Relaxed structures from a DFT study of the reaction O-H* + O-InMe2* → (O)2InMe* + CH4 (later ligand exchange; following O-H* + InMe3 → O-InMe2* + CH4; the grafted In is bonded to one O and one OH of the surface) on hydroxylated bixbyite In2O3(111), with 3.4 bridging OH per nm²

They can include metastable forms and reference structures, such as a clean host or a free molecule. Learned potentials proposed many of the starting structures, and made any amorphous part.

A slab (C2H17In49O78), relaxed in r2SCAN+rVV10 with the first 49 atoms held:
146
Lattice="14.3236 0 0 -7.1618 12.4046 0 0 0 25" pbc="T T F"
H 4.276 0.312 6.001
H 11.913 3.546 6
H 5.291 8.563 6
H 0.087 6.326 6.257
H -1.729 9.163 6.256
H 1.632 9.319 6.257
O 4.125 0.157 6.938
O 12.12 3.493 6.937
O 5.232 8.755 6.94
O -0.043 6.332 7.211
O 1.694 9.202 7.211
O -1.659 9.272 7.21
O 3.449 5.996 7.622
O -3.696 6.417 7.621
O 0.241 12.394 7.621
O 8.838 3.029 7.812
O 5.363 3.233 7.812
O 7.277 6.14 7.812
O 10.528 0.131 7.859
O 2.008 3.218 7.858
O 8.942 9.053 7.859
In -1.904 5.331 8.169
In 3.492 8.091 8.17
In -1.595 11.385 8.169
In 3.666 1.933 8.328
In 7.031 1.987 8.265
In 10.812 2.209 8.328
In 9.084 5.096 8.265
In 5.364 5.319 8.264
In 7 8.26 8.328
In -0.003 8.269 8.389
In 1.7 5.216 8.525
In -3.497 8.32 8.525
In 1.79 11.269 8.525
In 0.347 2.245 8.673
In -5.394 10.978 8.673
In 5.04 11.583 8.672
O 1.87 0.644 8.817
O 12.826 1.298 8.816
O 6.782 10.46 8.818
O -0.257 4.351 9.133
O 3.517 10.007 9.134
O -3.268 10.448 9.133
O 5.279 0.783 9.196
O 11.002 4.181 9.196
O 5.198 7.437 9.195
O -1.653 7.294 9.305
O 1.667 7.327 9.305
O -0.021 10.185 9.306
O 7.317 2.249 10.329
O 5.466 4.961 10.339
O 8.728 5.23 10.34
O 10.547 1.833 10.525
O 3.487 2.352 10.521
O 7.461 8.214 10.548
O 1.941 4.889 10.693
O -3.912 8.273 10.706
O 1.953 11.642 10.685
O 0.285 2.028 10.833
O -5.561 11.14 10.844
O 5.249 11.649 10.838
In 6.873 10.192 11.149
In 2.057 0.883 11.17
In 5.405 1.281 11.214
In 12.542 1.339 11.172
In 10.492 4.012 11.188
In 5.577 7.075 11.209
In -0.004 4.138 11.313
In -3.578 10.34 11.315
In 3.564 10.333 11.305
In 7.174 4.141 11.368
In -2.053 7.396 11.437
In 8.751 1.187 11.464
In 3.824 4.223 11.463
In 1.789 6.926 11.459
In 8.91 7.005 11.531
In 0.265 10.482 11.454
O -0.308 6.258 11.787
O 1.882 9.023 11.771
O -1.596 9.499 11.775
O 5.175 9.036 11.924
O -1.94 3.379 11.954
O -3.276 12.384 11.966
O 6.869 0.039 12.126
O 10.848 5.909 12.086
O 3.776 6.428 12.131
O 5.611 3.05 12.374
O 8.89 3.328 12.388
O 7.053 6.066 12.393
O 12.667 0.918 13.31
O 1.632 1.058 13.271
O 7.136 10.491 13.268
O 9.126 0.826 13.464
O 0.278 3.959 13.473
O 3.34 4.086 13.465
O -3.863 10.148 13.463
O 3.586 10.659 13.474
O 9.145 7.475 13.638
O 1.489 6.982 13.793
O 0.351 10.192 13.801
O -1.913 7.589 13.904
In -1.777 9.676 13.945
In -0.332 6.021 13.967
In 2.096 9.091 13.956
In -1.658 2.997 14.111
In 5.332 9.419 14.089
In 0.037 0.002 14.235
In 10.691 6.136 14.205
In -3.739 12.329 14.153
In 3.506 6.058 14.328
In 0.147 12.392 14.328
In 5.232 3.154 14.449
In 8.684 9.406 14.418
In 10.841 0.155 14.468
In 1.901 2.94 14.452
In 8.959 2.895 14.455
In 7.29 6.274 14.476
O -1.974 4.992 14.784
O 3.766 8.143 14.778
O -1.806 11.604 14.758
O 7.044 2.099 14.892
O 8.971 5.004 14.899
O 5.483 5.226 14.893
O 3.676 1.849 15.042
O 10.897 2.245 15.033
O 6.879 8.283 14.967
O -5.482 11.519 15.299
O 0.009 1.984 15.4
O 5.451 11.438 15.383
O 2.16 4.804 15.684
O 1.915 11.879 15.684
H 5.548 11.3 16.333
H -0.126 1.977 16.353
O -4.728 9.017 16.361
H 2.334 4.768 16.629
H 1.854 11.999 16.636
H 9.107 8.305 16.789
H -2.456 11.414 17.233
In -5.115 10.954 17.337
H 6.707 9.923 17.516
H 3.887 0.496 17.709
C -3.232 11.824 17.879
C 7.223 10.647 18.152
H 6.665 11.587 18.178
H -2.989 11.631 18.924
H 7.248 10.254 19.168

A slab (CH13In49O78), relaxed in r2SCAN+rVV10 with the first 49 atoms held:
141
Lattice="14.3236 0 0 -7.1618 12.4046 0 0 0 27.5" pbc="T T F"
H 4.276 0.312 6.001
H 11.913 3.546 6
H 5.291 8.563 6
H 0.086 6.326 6.257
H -1.729 9.163 6.256
H 1.632 9.319 6.257
O 4.125 0.157 6.938
O 12.12 3.493 6.937
O 5.232 8.755 6.94
O -0.043 6.332 7.211
O 1.694 9.202 7.21
O -1.659 9.272 7.21
O 3.449 5.996 7.622
O -3.696 6.416 7.621
O 0.241 12.394 7.621
O 8.838 3.029 7.812
O 5.363 3.233 7.812
O 7.277 6.14 7.812
O 10.528 0.13 7.859
O 2.008 3.218 7.858
O 8.942 9.052 7.859
In -1.904 5.331 8.169
In 3.492 8.091 8.17
In -1.595 11.385 8.169
In 3.666 1.933 8.328
In 7.031 1.986 8.265
In 10.812 2.209 8.328
In 9.084 5.096 8.264
In 5.364 5.319 8.264
In 7 8.26 8.328
In -0.003 8.269 8.389
In 1.7 5.216 8.525
In -3.497 8.32 8.525
In 1.79 11.269 8.525
In 0.347 2.245 8.673
In -5.394 10.978 8.673
In 5.04 11.583 8.672
O 1.87 0.644 8.817
O 12.826 1.298 8.816
O 6.782 10.46 8.818
O -0.257 4.351 9.133
O 3.517 10.007 9.134
O -3.268 10.448 9.133
O 5.279 0.783 9.196
O 11.002 4.181 9.196
O 5.198 7.437 9.195
O -1.653 7.294 9.305
O 1.667 7.327 9.305
O -0.021 10.185 9.306
O 7.329 2.251 10.332
O 5.458 4.943 10.332
O 8.725 5.224 10.338
O 10.561 1.846 10.531
O 3.479 2.343 10.535
O 7.449 8.201 10.516
O 1.939 4.877 10.69
O -3.91 8.287 10.712
O 1.941 11.659 10.675
O -5.539 11.141 10.839
O 5.249 11.647 10.837
O 0.298 2.009 10.861
In 6.882 10.179 11.121
In 2.058 0.864 11.191
In 5.445 1.304 11.195
In 12.538 1.333 11.197
In 10.513 4.055 11.214
In 5.558 7.057 11.2
In 0.002 4.127 11.317
In -3.571 10.345 11.308
In 3.542 10.342 11.283
In 7.176 4.143 11.378
In 1.777 6.92 11.45
In 8.779 1.204 11.487
In 3.818 4.216 11.469
In 8.892 6.998 11.492
In -2.061 7.395 11.465
In 0.259 10.501 11.455
O -0.305 6.239 11.773
O 1.859 9.016 11.753
O -1.611 9.54 11.781
O 5.153 9.028 11.881
O -3.229 12.397 11.92
O -1.93 3.382 11.965
O 6.893 0.066 12.15
O 3.757 6.413 12.127
O 10.81 5.951 12.161
O 5.612 3.055 12.38
O 8.901 3.331 12.386
O 6.988 6.048 12.406
O 7.19 10.407 13.204
O 12.694 0.915 13.335
O 1.689 0.885 13.383
O 3.534 10.67 13.423
O 9.191 0.842 13.487
O 0.292 3.929 13.488
O 3.343 4.067 13.479
O 8.946 7.516 13.519
O -3.845 10.282 13.528
O 1.484 6.971 13.804
O -1.859 7.625 13.804
O 0.37 10.204 13.8
In 2.097 9.078 13.934
In -0.347 6.013 13.952
In 5.302 9.472 13.989
In -1.744 9.693 13.964
In 3.61 0.004 14.063
In -1.654 3.015 14.136
In 7.384 0.011 14.34
In 3.494 6.054 14.323
In 7.162 12.29 14.28
In 10.653 6.338 14.352
In 8.8 9.366 14.45
In 10.901 0.119 14.518
In 1.908 2.91 14.484
In 9.013 2.94 14.461
In 5.279 3.197 14.456
In 7.292 6.324 14.486
O 3.797 8.144 14.729
O -1.997 5.037 14.769
O -1.729 11.624 14.788
O 7.087 2.136 14.888
O 8.961 5.054 14.891
O 5.487 5.277 14.91
O 3.73 1.86 15.041
O 10.929 2.241 15.069
O 6.854 8.429 15.216
O 0.058 1.936 15.407
O 5.455 11.265 15.375
O 2.193 4.777 15.704
O -4.113 8.074 15.678
O -6.013 11.047 15.688
O 1.951 11.868 15.702
H -0.048 1.932 16.365
H 2.369 4.752 16.649
H -3.915 8.114 16.617
In 6.711 10.12 16.664
H 1.897 11.998 16.653
C 6.315 9.621 18.697
H 5.246 9.453 18.81
H 6.856 8.71 18.945
H 6.633 10.428 19.354

A slab (CH13In49O78), relaxed in r2SCAN+rVV10 with the first 49 atoms held:
141
Lattice="14.3236 0 0 -7.1618 12.4046 0 0 0 27.5" pbc="T T F"
H 4.276 0.312 6.001
H 11.913 3.546 6
H 5.291 8.563 6
H 0.086 6.326 6.257
H -1.729 9.163 6.256
H 1.632 9.319 6.257
O 4.125 0.157 6.938
O 12.12 3.493 6.937
O 5.232 8.755 6.94
O -0.043 6.332 7.211
O 1.694 9.202 7.21
O -1.659 9.272 7.21
O 3.449 5.996 7.622
O -3.696 6.416 7.621
O 0.241 12.394 7.621
O 8.838 3.029 7.812
O 5.363 3.233 7.812
O 7.277 6.14 7.812
O 10.528 0.13 7.859
O 2.008 3.218 7.858
O 8.942 9.052 7.859
In -1.904 5.331 8.169
In 3.492 8.091 8.17
In -1.595 11.385 8.169
In 3.666 1.933 8.328
In 7.031 1.986 8.265
In 10.812 2.209 8.328
In 9.084 5.096 8.264
In 5.364 5.319 8.264
In 7 8.26 8.328
In -0.003 8.269 8.389
In 1.7 5.216 8.525
In -3.497 8.32 8.525
In 1.79 11.269 8.525
In 0.347 2.245 8.673
In -5.394 10.978 8.673
In 5.04 11.583 8.672
O 1.87 0.644 8.817
O 12.826 1.298 8.816
O 6.782 10.46 8.818
O -0.257 4.351 9.133
O 3.517 10.007 9.134
O -3.268 10.448 9.133
O 5.279 0.783 9.196
O 11.002 4.181 9.196
O 5.198 7.437 9.195
O -1.653 7.294 9.305
O 1.667 7.327 9.305
O -0.021 10.185 9.306
O 7.32 2.222 10.342
O 5.431 4.943 10.331
O 8.72 5.185 10.34
O 10.522 1.84 10.542
O 3.483 2.359 10.514
O 7.446 8.199 10.518
O 1.94 4.887 10.687
O -3.9 8.273 10.692
O 1.965 11.652 10.724
O 0.302 2.027 10.833
O -5.548 11.142 10.83
O 5.26 11.643 10.833
In 2.069 0.875 11.139
In 12.532 1.37 11.112
In 5.395 1.315 11.185
In 10.499 4.032 11.217
In 5.552 7.082 11.219
In 6.89 10.168 11.152
In 0.007 4.144 11.31
In -3.574 10.333 11.309
In 3.589 10.34 11.334
In 7.144 4.122 11.356
In 0.274 10.48 11.441
In 3.801 4.225 11.488
In 1.781 6.93 11.454
In 8.901 6.978 11.467
In -2.061 7.384 11.463
In 8.769 1.181 11.556
O -0.285 6.258 11.778
O 1.878 9.038 11.789
O -1.579 9.539 11.783
O -1.914 3.413 11.918
O -3.251 12.389 11.946
O 5.187 9.05 11.983
O 6.867 0.059 12.094
O 10.828 5.916 12.135
O 3.75 6.424 12.138
O 5.578 3.047 12.39
O 8.861 3.248 12.381
O 6.987 6.021 12.372
O 12.608 0.955 13.186
O 7.269 10.443 13.237
O 1.664 1.007 13.262
O 0.282 3.958 13.495
O 3.272 4.064 13.49
O 9.024 7.474 13.466
O -3.861 10.177 13.457
O 3.576 10.688 13.538
O 9.057 0.712 13.709
O 1.485 6.997 13.813
O -1.864 7.621 13.778
O 0.372 10.256 13.922
In 0.001 -0.001 14.043
In -0.343 6.041 13.966
In 2.111 9.086 13.954
In -1.779 9.674 13.963
In -1.623 3.06 14.11
In -3.734 12.337 14.104
In 7.104 0.083 14.213
In 5.391 9.5 14.192
In 3.475 6.066 14.343
In 10.649 6.332 14.332
In 10.995 0.219 14.431
In 7.251 6.316 14.448
In 1.817 2.898 14.532
In 8.882 2.997 14.463
In 5.139 3.199 14.457
In 8.767 9.297 14.452
O 10.845 2.432 14.834
O -1.99 5.079 14.786
O 3.795 8.159 14.77
O -1.856 11.607 14.79
O 6.967 2.143 14.882
O 8.91 5.07 14.899
O 5.436 5.256 14.889
O 6.928 8.315 15.049
O 3.625 1.828 15.062
O 5.663 11.462 15.289
O -0.203 1.785 15.403
O -5.424 11.404 15.352
O 2.136 4.775 15.705
O -4.067 8.136 15.678
H -5.354 11.547 16.302
H 10.798 1.523 16.519
O 11.043 0.588 16.643
H -4.182 8.008 16.624
H 2.204 4.788 16.664
In 13.143 0.465 16.837
C 14.126 0.207 18.718
H 7.517 11.674 18.716
H 0.486 1.036 18.888
H 13.38 0.175 19.511
